Calculated properties

OH-terminated m-HfO2(-111) (terminal OH: 2.3 nm⁻², bridging OH: 2.3 nm⁻²), Hf atom (in C6H15HfN2; bonded to 2 N and C, and to 2 O of the surface) of the adsorbed product of the step O-Hf(NEtMe)3* → O-Hf(NEtMe)(NMeCHMe)* + HNEtMe (earlier: Hf(NEtMe)4 binds at O-H and loses NEtMe as HNEtMe), coverage 0.76 × 10¹⁴ cm⁻² | r²SCAN ΔSCF on r²SCAN+rVV10 geometries (remark: its lab check passed, but had no case like this; its calibration, in a metal, may not carry over; the product may have lower forms; less sure for a transition metal in a compound) | binding energy E_b of the hafnium 4f7/2 level with respect to the vacuum level of the surface without adsorbates (calibrated to one measured line) 20.43 eV
hydroxylated α-cristobalite SiO2(101) (single silanols, 4.9 OH/nm²), Hf atom (in Cl2HHfO; bonded to O and 2 Cl, and to 2 O of the surface) of the adsorbed product of the step O-HfCl3* + H2O → O-HfCl2(OH)* + HCl (earlier: HfCl4 binds at O-H and loses Cl as HCl), coverage 0.61 × 10¹⁴ cm⁻² | PBEsol ΔSCF on r²SCAN+rVV10 geometries (remark: its lab check passed, but had no case like this; its calibration, in a metal, may not carry over; the product may have lower forms; less sure for a transition metal in a compound) | binding energy E_b of the hafnium 4f7/2 level with respect to the vacuum level of the surface without adsorbates (calibrated to one measured line) 22.91 eV